Q: What does DFT (r2SCAN) give for MoTiSr₂O₆ (space group P4/mmm, tetragonal)?
A: The density of states N(E) averaged over approximately E_F ± 0.4 eV is 0.277 states/eV per atom.

Task: estimate the DFT (r2SCAN) result for a neutral S vacancy in Y6SiTe3S2 (space group C2/m) (36-atom cell).
Answer: density of states N(E) averaged over approximately E_F ± 0.4 eV 0.399 states/eV per atom

Task: estimate the DFT (LDA) result for GaCo₂Ir (space group F-43m, cubic).
Answer: density of states N(E) averaged over approximately E_F ± 0.4 eV 1.182 states/eV per atom, spin polarization near the Fermi level -64.39 % and highest spin magnetic moment among all atomic sites 1.654 Bohr magnetons

Task: estimate the SG4 result for ZnNi₄Mg (space group F-43m, cubic).
Answer: density of states N(E) averaged over approximately E_F ± 0.4 eV 0.948 states/eV per atom

Q: What does r²SCAN+D3(BJ)-ATM give for Al₂VTi (space group P4/mmm, tetragonal)?
A: The density of states N(E) averaged over approximately E_F ± 0.4 eV is 0.690 states/eV per atom.

Q: What does hybrid DFT (HSE06) give for Sc_Sr (site 1 of 2) in CuSr₂Ba (space group R3m, rhombohedral) (site fraction 1/14)?
A: The density of states N(E) averaged over approximately E_F ± 0.4 eV is 0.925 states/eV per atom.

Q: What does hybrid DFT (HSE06) give for Ga₂AuZr (space group P4/mmm, tetragonal)?
A: The density of states N(E) averaged over approximately E_F ± 0.4 eV is 0.315 states/eV per atom.

Task: estimate the HSE06+D3(BJ) result for W₃NbSe₇Te (space group P3m1, trigonal).
Answer: density of states N(E) averaged over approximately E_F ± 0.4 eV 0.208 states/eV per atom

Q: What does WC give for Al₄AuPt (space group P4/mmm, tetragonal)?
A: The density of states N(E) averaged over approximately E_F ± 0.4 eV is 0.360 states/eV per atom.

Task: estimate the r²SCAN+SOC result for neutral Ru_Cu in Al₂CuPtRu₂ (space group Cmmm, orthorhombic) (cell size N_atoms = 24).
Answer: density of states N(E) averaged over approximately E_F ± 0.4 eV 0.702 states/eV per atom

Q: What does hybrid DFT (HSE06) give for Co_Ni in Ni₆ScSi₆ (space group P-31m, trigonal) (site fraction 1/18)?
A: The density of states N(E) averaged over approximately E_F ± 0.4 eV is 0.331 states/eV per atom.

Task: estimate the DFT-PBEsol result for Ga_Al in Heusler AlCo₂Nb (site fraction 1/8).
Answer: density of states N(E) averaged over approximately E_F ± 0.4 eV 0.511 states/eV per atom, total magnetization of the cell 15.96 Bohr magnetons and highest spin magnetic moment among all atomic sites 1.019 Bohr magnetons